Computed values

According to r2SCAN meta-GGA, Mg$_{5}$S$_{4}$Te [I$\bar{4}$m2, tetragonal] has an electron effective mass of 0.31 m_e. According to r2SCAN meta-GGA, Cs$_{2}$GeCl$_{5}$Br [I4mm, tetragonal] has an electron effective mass of 0.63 m_e. According to HSE06 hybrid DFT, InAgSSe [R$\bar{3}$m, rhombohedral] has an electron effective mass of 0.16 m_e. At the r2SCAN meta-GGA level, Cs$_{2}$Na$_{2}$HfSe$_{3}$S [P1, triclinic] shows an electron effective mass of 0.49 m_e. At the AM05 level, AgBC$_{4}$P$_{2}$N$_{2}$ [Cmm2, orthorhombic] (remark: doubtful) shows an electron effective mass of 3.02 m_e. According to vdW-DF2, CsNbO3 [R3m] has an electron effective mass of 1.39 m_e. According to DFT-LDA, YAgOSe [R$\bar{3}$m, rhombohedral] has an electron effective mass of 0.31 m_e. According to GGA-PBEsol, Ca$_{2}$CdZnO$_{4}$ [I$\bar{4}$2m, tetragonal] has an electron effective mass of 0.30 m_e. According to HSE06+D3(BJ), Pb$_{2}$Ca$_{2}$IBr$_{7}$ [Cm, monoclinic] has an electron effective mass of 0.60 m_e. According to r2SCAN meta-GGA, Rb$_{2}$K$_{2}$HgP$_{2}$ [R$\bar{3}$m, rhombohedral] has an electron effective mass of 0.31 m_e. At the r2SCAN meta-GGA level, Cs$_{2}$Na$_{3}$LiF$_{6}$ [C2, monoclinic] shows an electron effective mass of 0.53 m_e. At the r2SCAN meta-GGA level, Li$_{2}$PbI$_{4}$ [C2/m, monoclinic] shows an electron effective mass of 0.46 m_e. At the r2SCAN meta-GGA level, LuScAu$_{2}$O$_{6}$ [P2/m, monoclinic] shows an electron effective mass of 3.27 m_e. According to r2SCAN meta-GGA, Mg$_{4}$Te$_{3}$O [P$\bar{4}$3m, cubic] has an electron effective mass of 0.20 m_e. According to GGA-PBEsol, SnGe$_{3}$S$_{8}$ [P$\bar{4}$, tetragonal] has an electron effective mass of 0.45 m_e. At the GGA-PBEsol level, AgAlSO$_{5}$ [C2/c, monoclinic] shows an electron effective mass of 0.45 m_e. At the r2SCAN meta-GGA level, CsKRb$_{2}$Te$_{2}$ [P$\bar{3}$m1, trigonal] shows an electron effective mass of 0.26 m_e. According to mTASK, B3N2P [C222] has an electron effective mass of 0.32 m_e. According to r2SCAN meta-GGA, Fr$_{2}$Na$_{3}$Br$_{5}$ [C2/m, monoclinic] has an electron effective mass of 0.34 m_e. At the GGA-PBEsol level, Cd$_{3}$HgZn$_{3}$Te$_{7}$ [R3m, rhombohedral] (remark: doubtful: the gap is so narrow that the bands may be inverted) shows an electron effective mass of 0.04 m_e. At the GGA-PBEsol level, Li$_{2}$AlInSe$_{4}$ [I$\bar{4}$, tetragonal] shows an electron effective mass of 0.25 m_e. At the GGA-PBEsol level, SrCd$_{2}$C$_{3}$N$_{6}$ [C2/m, monoclinic] (remark: doubtful) shows an electron effective mass of 0.71 m_e. According to GGA-PBEsol, BaPbCdO2Cl2 [Cm] has an electron effective mass of 0.88 m_e. At the GGA-PBEsol level, ScGe$_{2}$SbSe$_{4}$S [Cm, monoclinic] (remark: doubtful) shows an electron effective mass of 0.22 m_e.